DFT results

| Crystal | Space group | System | Functional | Result |
|---|---|---|---|---|
| NaAu(SO₄)₂ | P2₁/c, #14 | - | r2SCAN meta-GGA | average electron effective mass 21.00 m_0 |
| La₃Mg₂Ag₃In | Amm2, #38 | - | r2SCAN meta-GGA | mean net atomic charge of La from Bader analysis 1.30 e; mean net atomic charge of Mg from Bader analysis 1.18 e; mean net atomic charge of Ag from Bader analysis -1.83 e; mean net atomic charge of In from Bader analysis -0.79 e |
| CuInHfSeS2 | Cmcm | - | r2SCAN meta-GGA | 4p orbital population per Se atom (occupied states) 4.7; VBM-referenced center of mass of the occupied Se 4p partial DOS -3.55 eV; 3p orbital population per S atom (occupied states) 4.7; VBM-referenced center of mass of the occupied S 3p partial DOS -3.61 eV |
| NiAgBi₂ | P3̄m1, #164 | - | r2SCAN meta-GGA | intraband plasma frequency 5.37 eV; root-mean-square Fermi velocity 8.28 ×10⁵ m/s; product of resistivity and mean free path 14.6 ×10⁻¹⁶ Ω m²; lowest free-carrier plasma energy 3.88 eV; largest principal plasma frequency 5.98 eV; product of resistivity and electron mean free path along the most favourable axis 12.0 ×10⁻¹⁶ Ω m² |
| K₂TlInTe₄ | I4̄2m, #121 | - | r2SCAN+rVV10 | ⟨V_Bader⟩(K) 21.7 Å^3; ⟨V_Bader⟩(Tl) 26.9 Å^3; ⟨V_Bader⟩(In) 22.7 Å^3; ⟨V_Bader⟩(Te) 45.0 Å^3 |
| LaRuIr₂Ga₄ | R3̄m, #166 | recoil-free γ-ray resonance absorption by ruthenium-99 | r2SCAN meta-GGA | Ru Mössbauer isomer shift with respect to ruthenium metal -0.70 mm/s; ruthenium nuclear quadrupole coupling e²Qq -0.25 mm/s; principal EFG component Vzz at the Ru site -3.25 ×10²¹ V/m²; EFG asymmetry (Ru) 0.00 |
| C7H3Cl2N | C2/m | - | r2SCAN+rVV10 | mean atomic volume 12.8 A^3/atom |
| CsPrP4O12 | P21 | - | r2SCAN meta-GGA | formation enthalpy -2.65 eV atom⁻¹ |